- cubic cobalt aluminate (CoAl2O4) in Fd-3m, #227, Ga at the Co position, site fraction 1/8: r2SCAN meta-GGA (remark: doubtful: the moment doesn't fit the electron count, so bands are partly filled on this k-mesh) net spin moment of the cell 2.6 μB, largest spin moment on one atom 2.381 μB
- chalcopyrite LiInTe2 in I-42d, neutral Te-on-In antisite, 32-atom cell: DFT-LDA (remark: doubtful) net spin moment of the cell 0.005 μB, largest spin moment on one atom 0.002 μB
- Ga2TeSe in P63mc, neutral Ga-on-Te antisite, 32-atom cell: PBE+D3(BJ) (remark: doubtful: the moment doesn't fit the electron count, so bands are partly filled on this k-mesh) net spin moment of the cell 0.778 μB, largest spin moment on one atom 0.100 μB
- tetragonal zirconia, Nb at the Zr position, site fraction 1/8: r2SCAN meta-GGA net spin moment of the cell 1 μB, largest spin moment on one atom 0.761 μB
- rhombohedral Li2ZrWO6 in R3, #146, Ta at the W position, site fraction 1/4: DFT (PBEsol) net spin moment of the cell 0.999 μB, largest spin moment on one atom 0.136 μB
- Al6PAs3Sb2 in Pmm2, neutral As vacancy (site 2 of 3), 24-atom cell: DFT (PBEsol) (remark: doubtful) net spin moment of the cell 0.333 μB, largest spin moment on one atom 0.061 μB
- MgZnO2 in P3m1, Cu substituting for Mg (site 1 of 3), 1 in 9: DFT (PBE) net spin moment of the cell 1 μB, largest spin moment on one atom 0.744 μB
- rhombohedral ordered GaP0.5As0.25Sb0.25 in R3m, #160, Sn at the Sb position, site fraction 1/4: r2SCAN meta-GGA (remark: doubtful: the moment doesn't fit the electron count, so bands are partly filled on this k-mesh) net spin moment of the cell 0.556 μB, largest spin moment on one atom 0.057 μB
- Bi3SbTe6, neutral Sb-on-Te antisite (site 1 of 6) in a sheet, 20-atom host supercell: DFT (PBE) (remark: doubtful: the moment doesn't fit the electron count, so bands are partly filled on this k-mesh) net spin moment of the cell 0.764 μB, largest spin moment on one atom 0.081 μB
- trigonal ordered Hf0.5Ti0.5S2 in P3m1, #156, vanadium at the Ti position, site fraction 1/4: PBE0 net spin moment of the cell 1 μB, largest spin moment on one atom 1.352 μB
- Suzuki-type Li6MgCl8 in Fm-3m, neutral Cl vacancy (6-fold site), 30-atom cell: PBE+D3 net spin moment of the cell 1.001 μB, largest spin moment on one atom 0.018 μB
- orthorhombic ordered Sr2Au2As0.5P0.5Bi in Imm2, #44, neutral missing Bi atom, 24-atom host supercell: DFT (PBEsol) (remark: doubtful: the moment doesn't fit the electron count, so bands are partly filled on this k-mesh) net spin moment of the cell 0.764 μB, largest spin moment on one atom 0.075 μB
- rhombohedral NaBiSeTe in R3m, #160, neutral missing Na atom, 28-atom host supercell: DFT (PBE) (remark: doubtful) net spin moment of the cell 0.442 μB, largest spin moment on one atom 0.023 μB
- cubic indium germanate (In2Ge2O7) in Fd-3m, #227, neutral In-on-Ge antisite, 44-atom host supercell: DFT (PBEsol) (remark: doubtful: the moment doesn't fit the electron count, so bands are partly filled on this k-mesh) net spin moment of the cell 0.661 μB, largest spin moment on one atom 0.057 μB
- MgSeO in R3, N substituting for O (site 2 of 2), 1 in 8: DFT (PBEsol) (remark: doubtful: the moment doesn't fit the electron count, so bands are partly filled on this k-mesh) net spin moment of the cell 0.880 μB, largest spin moment on one atom 0.172 μB
- tetragonal ordered Mo0.5W0.5O3 in P4mm, #99, vanadium at the Mo position, site fraction 1/4: PW91 (remark: doubtful) net spin moment of the cell 0.048 μB, largest spin moment on one atom 0.004 μB
- trigonal CdZn2Te3 in P3m1, #156, neutral missing Cd atom, 24-atom host supercell: AM05 (remark: doubtful: the moment doesn't fit the electron count, so bands are partly filled on this k-mesh) net spin moment of the cell 0.772 μB, largest spin moment on one atom 0.147 μB
- CdI2-type hafnium disulfide, Sb at the Hf position, doped at 1 in 9, biaxially strained by +3% in the (0001) plane: DFT-LDA (remark: doubtful: the moment doesn't fit the electron count, so bands are partly filled on this k-mesh) net spin moment of the cell 0.694 μB, largest spin moment on one atom 0.075 μB
- cubic CrReO4 in P-43m, #215, N at the O position, 12.5% N substitution: DFT (PBEsol) (remark: doubtful: the moment doesn't fit the electron count, so bands are partly filled on this k-mesh) net spin moment of the cell 8.883 μB, largest spin moment on one atom 2.887 μB
- GaInO3 in R3, Zn substituting for In (3-fold site), 12.5% Zn: DFT (PBEsol) (remark: doubtful) net spin moment of the cell 1 μB
- ilmenite lithium niobate, neutral missing Nb atom, 40-atom host supercell: r2SCAN meta-GGA net spin moment of the cell 5 μB, largest spin moment on one atom 0.874 μB
- orthorhombic CsCNS in Pnma, #62, Sb at the S position, 12.5% Sb substitution: r2SCAN+D3(BJ)-ATM net spin moment of the cell 1 μB, largest spin moment on one atom 0.103 μB
- trigonal HgCd2S2Se in P3m1, #156, Mn at the Cd position (next to 4 S), site fraction 1/8: DFT-LDA (remark: doubtful) net spin moment of the cell 4.9 μB
- tetragonal CaFCl in P4/nmm, #129, neutral Cl interstitial, +0.75% biaxial strain in the (001) plane, 24-atom supercell: PBEsol+D3 (remark: doubtful) net spin moment of the cell 0.500 μB, largest spin moment on one atom 0.177 μB
- CdZnW2O8 in P2, Nb substituting for W (6-fold site), 1 in 4: DFT (PBEsol) (remark: doubtful: the moment doesn't fit the electron count, so bands are partly filled on this k-mesh) net spin moment of the cell 0.705 μB, largest spin moment on one atom 0.069 μB
- trigonal TiSi5C6 in P3m1, #156, N at the C position (site 6 of 6), 16.7% N substitution: r2SCAN meta-GGA (remark: doubtful: the moment doesn't fit the electron count, so bands are partly filled on this k-mesh) net spin moment of the cell 0.620 μB, largest spin moment on one atom 0.282 μB
- rhombohedral K4ZnP2 in R-3m, #166, S at the P position, site fraction 1/8: DFT (PBE) (remark: doubtful) net spin moment of the cell 0.000 μB, largest spin moment on one atom 0.000 μB
- GaAl3As3Bi in R3m, neutral Ga vacancy, 32-atom cell: optB88-vdW (remark: doubtful: the moment doesn't fit the electron count, so bands are partly filled on this k-mesh) net spin moment of the cell 0.713 μB, largest spin moment on one atom 0.072 μB
- nickel (Ni), Cu on a lattice site, site fraction 1/27: DFT (PBEsol) (remark: doubtful) net spin moment of the cell 16.23 μB
- Li2TaNbO6 in R3, Mo substituting for Ta, 1 in 4: WC net spin moment of the cell 1 μB, largest spin moment on one atom 0.578 μB
- scheelite hafnium germanate, neutral missing Ge atom, 24-atom host supercell: DFT (PBEsol) net spin moment of the cell 4 μB, largest spin moment on one atom 0.714 μB
- rhombohedral BiScAl2O6 in R3, #146, neutral Li interstitial, 40-atom host supercell: r2SCAN meta-GGA (remark: doubtful: the moment doesn't fit the electron count, so bands are partly filled on this k-mesh) net spin moment of the cell 0.751 μB, largest spin moment on one atom 0.066 μB